a free-standing (001) film of 6 cation layers cut from polar orthorhombic (Pca21) HfO2, polar axis c, 1×2 cell, with 2 × (OH⁻ added on the positive face and H⁺ added on the negative face), doped with 2 Al for Hf and 1 O vacancy per 52 Å² cell, dopants in the outermost cation layer at the polarization's positive face by one-shot HSE06 on r2SCAN+rVV10 orbitals and geometries (remark: not checked against measurements; includes a lasting rearrangement of the host) → energy to dissolve Al from α-alumina, with the displaced host cations forming monoclinic HfO2 0.253 eV per Al
a free-standing (001) film of 6 cation layers cut from polar orthorhombic (Pca21) ZrO2, polar axis c, 1×2 cell, with 2 × (OH⁻ added on the positive face and H⁺ added on the negative face), doped with 1 Al for Zr and 1 interstitial H per 53 Å² cell, dopants in the middle layers by r2SCAN+rVV10 (remark: not checked against measurements) → E_sol (from α-Al2O3 and H2O, releasing m-ZrO2) 0.553 eV per Al